Task: estimate the DFT (r2SCAN) result for Ni4AlSi3 (Pm).
Answer: shear modulus 67 GPa and Young's modulus 179 GPa